We ran DFT (PBE) on rhombohedral GaAl2B2N5 in R3m, no. 160 ([0001] axis strained uniaxially by -1.2%) and found that its lowest optical phonon at the zone centre (negative if imaginary) is 111.8 cm⁻¹, its mean electronic relative permittivity is 5.017, its long-wavelength refractive index (mean over directions) is 2.240 and its birefringence (extraordinary less ordinary index) is -0.049.
When hexagonal titanium germanide TiGe in P63mc, no. 186 (using the SnGe cell parameters) is calculated with r2SCAN meta-GGA, the lowest optical phonon at the zone centre (negative if imaginary) is 63.68 cm⁻¹.
When tetragonal STO in P4mm, no. 99 (at 3 GPa) is calculated with DFT (PBEsol) (remark: doubtful), the lowest optical phonon at the zone centre (negative if imaginary) is 52.52 cm⁻¹.
When orthorhombic zirconium niobium nitride Zr3NbN4 in Cmmm, no. 65 is calculated with DFT (PBEsol), the lowest optical phonon at the zone centre (negative if imaginary) is 138.6 cm⁻¹.